Computed values

Within vdW-DF-C09, V_P^{0} in InPPt4 in P4/mmm, No. 123 (24-atom supercell, referenced to the pure elements) (remark: doubtful: it includes the strain energy of another functional's geometry) is found to have a formation energy of 3.06 eV.

A neutral Te vacancy in Ca2TeO5 in C2/c (32-atom cell, from the pure elements) was studied in HSE06 (remark: doubtful: it includes the strain energy of another functional's geometry), where its formation energy equals 9.23 eV.

Within PBEsol, a neutral Se vacancy (site 3 of 3) in Zn8S5Se3 in R3m (48-atom cell, from the pure elements) is found to have a formation energy of 3.27 eV.

V_Te^{0} (site 5 of 5) in BiLa4Te7 in P-4m2, No. 115 (24-atom supercell, referenced to the pure elements) was studied in PBEsol, where its formation energy equals 3.45 eV.